Computed values

| compound | space group | theory | result |
|---|---|---|---|
| LiCu3H4 | No. 31 | HSE06 | theoretical smallest valence-to-conduction band separation at the same k-point 2.26 eV; mass density 5.06 g/cm3; decomposition energy (negative if stable) 13 meV per atom |
| MgGeSb2 | No. 122 | HSE06 | theoretical smallest valence-to-conduction band separation at the same k-point 0.99 eV |